Computed values

- Ta2Nb (space group I4/mmm), neutral O interstitial, 27-atom cell, Nb-rich: r²SCAN formation energy -4.18 eV
- tetragonal In5IrZr (space group P4/mmm), neutral Zr interstitial, 28-atom cell, chemical potentials of the pure elements: vdW-DF2 (remark: doubtful: it includes the strain energy of another functional's geometry) formation energy 2.48 eV
- hexagonal MoN3Ta2 (space group P-62m), neutral Ta antisite on the Mo site, 36-atom cell, chemical potentials of the pure elements: LDA (remark: doubtful: it includes the strain energy of another functional's geometry) formation energy -2.13 eV
- triclinic CdIn2SeTe3 (space group P1), neutral Te antisite on the Cd site, 35-atom cell, chemical potentials of the pure elements: HSE06 (remark: doubtful: it includes the strain energy of another functional's geometry) formation energy 2.46 eV
- orthorhombic BrClSn (space group Pnma), neutral Cl interstitial, 24-atom cell, chemical potentials of the pure elements: r²SCAN+rVV10 formation energy 0.39 eV
- ThRuSi3 (space group I4mm), neutral Si vacancy (5-fold site), 25-atom cell, from the pure elements: r²SCAN formation energy 1.77 eV
- orthorhombic AsIn3PSb (space group Pmm2), neutral Sb antisite on the As site (site 1 of 2), 24-atom cell, chemical potentials of the pure elements: vdW-DF (remark: doubtful: it includes the strain energy of another functional's geometry) formation energy 0.73 eV
- hexagonal Ge2IrTi6 (space group P-62m), neutral Ti monovacancy (13-fold site), 27-atom cell, chemical potentials of the pure elements: PBEsol formation energy 3.00 eV
- TaMo3Se7Te (space group P3m1), neutral Se-on-Mo antisite (site 2 of 3), 36-atom cell, from the pure elements: rVV10 formation energy 4.09 eV
- trigonal NbS10Sn3Ti (space group P3m1), neutral S antisite on the Sn site (site 1 of 3), 45-atom cell, chemical potentials of the pure elements: r²SCAN+D3(BJ) formation energy 3.05 eV
- orthorhombic CsSe3V (space group C2221), neutral Se monovacancy (next to 2 V), 40-atom cell, chemical potentials of the pure elements: PBEsol formation energy 0.51 eV
- willemite-II N4Si3, neutral N monovacancy, 28-atom simulation cell, N-rich chemical potentials: PET-OMat-S (machine-learned potential) formation energy 4.51 eV
- orthorhombic BaGe2Ru2 (space group Fddd), neutral Ge monovacancy, 30-atom cell, chemical potentials of the pure elements: PET-MAD-S 1.6 (machine-learned potential) formation energy 4.18 eV
- trigonal Al2C4NbTi5 (space group P3m1), neutral Ti antisite on the Al site (next to 6 Al, 3 Nb and 3 Ti), 48-atom cell, chemical potentials of the pure elements: HSE06 (remark: doubtful: it includes the strain energy of another functional's geometry) formation energy 1.24 eV
- hexagonal close-packed Rh, neutral Rh interstitial, 36-atom cell, chemical potentials of the pure elements: GFN1-xTB (tight binding) (remark: doubtful: it includes the strain energy of another functional's geometry) formation energy 6.83 eV
- Y2ScInN4 (space group Pmm2), neutral In interstitial, 32-atom cell, from the pure elements: r²SCAN (remark: doubtful) formation energy 9.09 eV
- RhPd3Ge4 (space group Pm), neutral Pd vacancy (site 3 of 3), 32-atom cell, from the pure elements: PBEsol formation energy 1.84 eV
- trigonal Cs2H6LiMn (space group P-3), neutral He at an interstitial site, 30-atom cell, chemical potentials of the pure elements: PBEsol formation energy 0.39 eV
- Rh2PdZn3 (space group P4/mmm), neutral H interstitial, 24-atom cell, from the pure elements: PBEsol formation energy 0.12 eV
- tetragonal Ru2Ti3 (space group P4/mmm), neutral Ru antisite on the Ti site (site 2 of 4), 40-atom simulation cell, Ru-rich chemical potentials: HSE06 (remark: doubtful: it includes the strain energy of another functional's geometry) formation energy -2.43 eV
- cubic Hf6N8Sc (space group Fm-3m), neutral B at an interstitial site, 60-atom cell, chemical potentials of the pure elements: r²SCAN+SOC (remark: doubtful) formation energy 1.14 eV
- Ba6PdAg5 (space group C2/m), neutral Ag vacancy (next to 4 Ag, 8 Ba and 2 Pd), 36-atom cell, from the pure elements: r²SCAN formation energy 0.39 eV
- monoclinic AgRhTe4 (space group P2/m), neutral Te monovacancy (3-fold site), 24-atom cell, chemical potentials of the pure elements: r²SCAN+D3(BJ)-ATM (remark: doubtful: it includes the strain energy of another functional's geometry) formation energy 1.59 eV
- monoclinic C6Hf2Ta3V (space group C2/m), neutral B at an interstitial site, 36-atom cell, chemical potentials of the pure elements: PBEsol formation energy 2.24 eV
- Hf3Ti2Ge3 (space group P63/mcm), neutral Ti vacancy, 32-atom cell, from the pure elements: HSE06 (remark: doubtful: it includes the strain energy of another functional's geometry) formation energy 2.82 eV
- trigonal MoS8Sn2W (space group P3m1), neutral S antisite on the Sn site (site 1 of 2), 36-atom cell, chemical potentials of the pure elements: optB88-vdW (remark: doubtful: it includes the strain energy of another functional's geometry) formation energy 0.44 eV
- tetragonal CoRuSc4 (space group I422), neutral Sc antisite on the Co site, 24-atom cell, chemical potentials of the pure elements: r²SCAN+rVV10 formation energy 1.59 eV
- tetragonal PRh3Y (space group I4mm), neutral Y monovacancy, 25-atom cell, chemical potentials of the pure elements: r²SCAN formation energy 5.38 eV
- Ba4SrCa3 (space group P4/mmm), neutral Sr interstitial, 32-atom cell, from the pure elements: HSE06 (remark: doubtful: it includes the strain energy of another functional's geometry) formation energy 1.39 eV
- monoclinic Li2S4ThTl2 (space group C2/m), neutral Li antisite on the Th site, 36-atom cell, chemical potentials of the pure elements: r²SCAN formation energy 7.91 eV
- trigonal NiSn5Y3 (space group P31m), neutral Sn monovacancy (10-fold site), 27-atom cell, chemical potentials of the pure elements: MACE-MPA-0 (machine-learned potential) formation energy 0.72 eV
- tetragonal CsI2Li (space group P4/nmm), neutral I monovacancy (6-fold site), 64-atom cell, chemical potentials of the pure elements: r²SCAN formation energy 4.01 eV